crystal  space group  case  functional  remark  result
gaseous Et2O⁺  -  doublet, cation of: diethyl ether  ωB97X-D3(BJ)  -  smallest carbon-hydrogen bond distance 1.099 Å; largest bond distance r(C–H) 1.115 Å; internuclear distance of the C–C bond 1.506 Å; smallest carbon-oxygen bond distance 1.414 Å; largest bond distance r(C–O) 1.422 Å
Mo(CO)5 adsorbed on Si-terminated tetragonal MoSi2(112) precovered with 2.4 Cl per nm²  -  1.65 nm² cell  rev-vdW-DF2  -  net charge of the adsorbed species by Bader analysis -0.07 e; change in work function due to adsorption 0.04 eV; largest harmonic frequency of the adsorbed species 2044 cm⁻¹
H-terminated Si(110) (apart from the reaction site)  -  band of the bend of SiH bonded to three Si (the lower in wavenumber of 2 such; 2 modes per cell) at the reacting site after the step Si2H6(g) → SiH3* + SiH3* (at two bonded surface atoms (bare Ge and bare Ge)), 1.3 nm² surface cell  r2SCAN+rVV10  the product may have lower forms  harmonic vibrational frequency of the band's lowest mode 608 cm⁻¹; harmonic wavenumber of the highest mode in the band 615 cm⁻¹
(2×2)-O/Ru(0001) (0.25 ML, hcp hollow)  -  C atom (in CH3O3S; bonded to 3 H and S) of reacted MeSO3H (split into CH3O3S (on Ru) and H (on O)), θ = 0.99 nm⁻²  PBEsol ΔSCF on r2SCAN+rVV10 geometries  not checked against measurements; other products may be lower; the hole is probably overscreened in this small cell  core-level C 1s binding-energy shift (relative to C bonded to 3 H and S in gaseous MeSO3H, after adding the adsorbate-free surface's work function) -0.48 eV
B3 (zinc blende) Al0.67Sc0.33N substitutionally doped with 8.33 cation% Be and 8.33 anion% O  -  no applied stress, one SQS realization with cell contents Al28Sc16Be4N44O4  r2SCAN+rVV10  -  Bader charge of Al (average) 2.49 e; Bader charge of Sc (average) 1.87 e; Bader charge of Be (average) 1.73 e; Bader charge of N (average) -2.27 e; Bader charge of O (average) -1.62 e
tetragonal Ru2Al3  No. 139  substitutional Si on the Ru site  LAK + defect scattering theory  not checked against measurements  orientationally averaged specific residual resistivity (dilute limit) 57.9 μΩ cm per at.%
HfO2 (Pbcn, SG 60) with titanium at 12.5% of cation sites  -  no applied stress, one SQS realization with cell contents Hf28Ti4O64  LDA  not checked against measurements  shortest axis of the pseudocubic unit cell 4.844 Å; intermediate pseudocubic lattice parameter 5.103 Å; max(apc, bpc, cpc) 5.605 Å
a-InGaZnO4  -  O atom (bonded to 3 In and 1 Ga; 3.80 Å from the defect) at an O vacancy (charge 0; the missing O was bonded to 1 In, 1 Ga and 1 Zn; nearest metals Ga at 1.8 Å, In at 2.1 Å, Zn at 2.4 Å, Ga at 2.8 Å and Ga at 3.2 Å)  HSE06 on r2SCAN geometries  such values missed their lab check; a learned potential made the glass; it may ionize in a larger cell  ¹⁷O QCC (C_Q) 2.09 MHz
polar o-phase (Pca21) ZrO2 (001) film with 4 layers of metal ions and vacuum on both sides  -  pristine surfaces, polar along [001], lateral lattice parameters relaxed, initial cell areas, faces identified by the initial polarization  PBEsol on r2SCAN+rVV10 geometries  not checked against measurements; the film left that phase as it relaxed, and what it became depends on the search  surface excess energy per unit area relative to the parent crystal, averaged over both sides 0.829 J/m²; E − E(bulk monoclinic P21/c) 397.6 meV per cation; ΔE_vac (P+ surface minus P− surface) 0.00 eV
germanium–zirconium neutral-atom pair in isolation  -  lowest state found, impact parameter b = 0, vs. Ecm  scalar-relativistic Hartree-Fock  not checked against measurements  r_min at 1 eV 2.068 Å; r_min at 3 eV 1.923 Å; r_min at 10 eV 1.667 Å; r_min at 30 eV 1.403 Å; r_min at 100 eV 1.105 Å; r_min at 300 eV 0.845 Å
gas-phase dissociative electron attachment e⁻ + SiMe2(NC4H8) → SiMe(NC4H8)⁻ + CH3  -  ligand: pyrrolidino  B2GP-PLYP-D3(BJ)//ωB97X-D3(BJ)  not checked against measurements  0 K thermochemical threshold energy 2.18 eV
gaseous RuMe2  -  name: dimethylruthenium  r2SCAN-D4//ωB97X-D3(BJ)  not checked against measurements  adiabatic IE 7.19 eV; EA_v 0.66 eV
alpha-quartz silica  No. 154  substitutional Se on the O site, total magnetic moment 2 μB for q = +2 and 1 μB for q = +1, metastable configuration at q = +1  DD-r2SCAN  the spin is unsure; such values missed their lab check  vertical PL energy, conduction band electron captured by the defect at q = +2 6.23 eV; vertical excitation energy from the defect level to the CBM, initial charge state +1 8.43 eV; vertical PL energy, valence band hole captured by the defect at q = +1 2.15 eV; E_opt (vertical), hole photoionization to the valence band from charge +2 4.35 eV
perfect crystal of CsCl-type IrAl  -  minimal cell that admits no slip, under tension along the (111) plane normal at 0 K, no transverse strain or shear, positive stress means tension  GGA-PBEsol  -  normal stress σ at a strain of 18% 33.4 GPa; normal stress σ at a strain of 21% 34.5 GPa; normal stress σ at a strain of 24% 35.2 GPa; normal stress σ at a strain of 27% 35.5 GPa; normal stress σ at a strain of 30% 35.7 GPa; normal stress σ at a strain of 30.75% 35.7 GPa
cubic carbon  No. 227  substitutional Ga impurity, 1E20 defects/cc, defect charge -1, free-carrier scattering off  PBEsol (partly with r2SCAN force constants) + T-matrix and Boltzmann transport  the same calculation in r2SCAN missed its lab check on dopants that give free carriers  mode-averaged phonon-defect scattering rate at ν = 4 THz 1.8 ns⁻¹; mode-averaged phonon-defect scattering rate at ν = 6 THz 24 ns⁻¹; mode-averaged phonon-defect scattering rate at ν = 8 THz 610 ns⁻¹; mode-averaged phonon-defect scattering rate at ν = 12 THz 87 ns⁻¹; mode-averaged phonon-defect scattering rate at ν = 16 THz 100 ns⁻¹; mode-averaged phonon-defect scattering rate at ν = 24 THz 95 ns⁻¹
amorphous Al2O3 with 7.2×10¹⁴ OH/cm²  -  Mo(CO)6 adsorbed on a full inhibitor layer of butylamine (bound by BuNH2 + OH* → C4H10N* + H2O; 3.6 per nm²), less one molecule per cell,, surface cell area 1.11 nm²  transition-state theory on optB88-vdW//r2SCAN+rVV10  not checked against measurements; one patch of a glass that a learned potential made; the slab has a lower form; with estimated vibrations  Arrhenius Ea for molecular desorption at 250 °C 0.74 eV; log10 k_des (k_des in s⁻¹) for desorption of the intact molecule at 150 °C 7.6; log10 k_des (k_des in s⁻¹) for desorption of the intact molecule at 250 °C 9.3; log10 k_des (k_des in s⁻¹) for desorption of the intact molecule at 350 °C 10.4
C54 titanium disilicide  -  migration of the Sn_Ti–V_Ti pair, path: the lowest for long-range travel along one line  GGA-PBEsol  a rival form or path lies close; not checked against measurements  lowest principal component of the activation elastic dipole tensor, transition state minus the orientation average of the ground state (positive if the crystal expands) -1.0 eV; second-largest eigenvalue of the migration dipole tensor P_sad − ⟨Pgs⟩, ground state averaged over its orientations, positive sign for dilation 8.5 eV; max. principal value of the migration dipole tensor, transition state minus orientational average of the ground state (> 0 for expansion) 16.7 eV
gas-phase dissociative ionization e⁻ + AlCl3(SMe2) → AlCl2(SMe2)⁺ + Cl + 2 e⁻  -  -  CCSD(T)//ωB97X-D3(BJ)  not checked against measurements  0 K thermochemical threshold energy 11.25 eV
SrTiO3/BaZrO3 superlattice (perovskite structure, (001) orientation)  -  3 and 1 cation planes in turn, stress-free, space group Pc, pseudocubic axes a ≤ b, single domain at 0 K and fixed strain  r2SCAN+rVV10 with PBEsol's Born charges and ε∞  this method missed its lab check; the cell is polar, so this may be a frozen ferroelectric's response; omits the quantum motion that keeps real SrTiO3 non-polar  mean static relative permittivity 61.4; static k value (out of plane) 82.1; static dielectric constant along a 51.0; b-axis static k value 51.0; c-axis static dielectric constant 82.1
polar orthorhombic (Pca21) HfO2 with Ce on 12.5% of the cation sites, with the dopants filling adjacent cation planes in turn, normal to the polar phase's a axis  -  stress-free, Hf28Ce4O64 cell, uniform polarization reversal with oxygen crossing the cation planes, through Pbcm  r2SCAN+rVV10  -  average volume per cation in the transition-state structure 33.33 Å3; calculated band-gap energy (at the transition state) 2.24 eV
Si–N bond cleavage by HF2⁻ at Si(OH)2-NH in the Si(OH)2NH(SiH2NH)2 ring (silicon nitride cluster model) in aqueous solution  -  1 M etchant, 3 more waters treated explicitly, associative channel  PBE0-D3(BJ)/SMD//B3LYP-D4  this method missed its lab check  Gibbs free energy of association of the separated reactants into the reactant complex at 25 °C 11.8 kJ mol⁻¹; activation free energy from the separated reactants to the first transition state (Si–F bond formation) at 25 °C 64.5 kJ mol⁻¹; ΔG(separated reactants → intermediate adduct) at 25 °C 10.0 kJ mol⁻¹; ΔG‡(TS2) with respect to the separated reactants for Si–N bond scission at 25 °C 11.3 kJ mol⁻¹; product-complex free energy at 25 °C, referenced to the free reactants -36.6 kJ mol⁻¹
N-doped amorphous In-Zn-O (one N_O, In:Zn = 1:3)  -  oxygen position formerly bound to four zinc atoms at 1.96, 1.96, 2.00 and 2.05 Å, Fermi level at the bottom of the conduction band, relative to half a molecule each of N2 and O2  DD-PBE0  a learned potential made the glass; not checked against measurements, and a related check on crystals missed; one site in one model  energy of formation for charge state +1 6.17 eV; energy of formation for charge state -1 3.63 eV
amorphous In-Ga oxide (In:Ga = 3:1)  -  O atom (bonded to 3 In; 3.48 Å from the defect) at an O vacancy holding one H (charge +1; as H on metal; the missing O was bonded to 2 In and 1 Ga; nearest metals Ga at 1.8 Å, In at 2.6 Å, In at 2.6 Å, Ga at 2.9 Å and In at 3.6 Å)  LAK on r2SCAN geometries  such values missed their lab check; a learned potential made the glass  ¹⁷O QCC (C_Q) 5.08 MHz
β-Si3N4(0001) with 6.0 NH2 and 6.0 NH per nm²  -  band of the bend of NH bonded to two Si (the highest in wavenumber of 3 such; one mode per cell) at the reacting site after the step N-H* + SiMe3Cl → N-SiMe2Cl* + CH4, 1.5 nm² cell  HSE06-D3(BJ)  such values missed their lab check in r2SCAN+rVV10; the product may have lower forms  harmonic frequency ω 1312 cm⁻¹